a-Ga-Zn-O (cation ratio Ga:Zn = 2:1), Ga atom (bonded to 4 O; 3.78 Å from the defect) at an O vacancy (charge +2; the missing O was bonded to 2 Ga and 1 Zn; nearest metals Ga at 2.1 Å, Zn at 2.1 Å, Ga at 2.5 Å, Zn at 2.8 Å and Ga at 3.1 Å) | r2SCAN (remark: such values missed their lab check; a learned potential made the glass; includes a lasting rearrangement of the glass) | ⁷¹Ga C_Q 10.0 MHz | η (EFG) 0.51
amorphous phase of In-Ga-Zn-O with 3:2:1 cation stoichiometry, Ga atom (bonded to 4 O; 3.09 Å from the defect) at an O vacancy holding two H (charge 0; as two H on metals; the missing O was bonded to 1 In, 1 Ga and 1 Zn; nearest metals Ga at 1.8 Å, Zn at 1.9 Å, In at 2.2 Å, Ga at 3.2 Å and Ga at 3.5 Å) | r2SCAN (remark: such values missed their lab check; a learned potential made the glass) | ⁷¹Ga C_Q -18.0 MHz | η (EFG) 0.46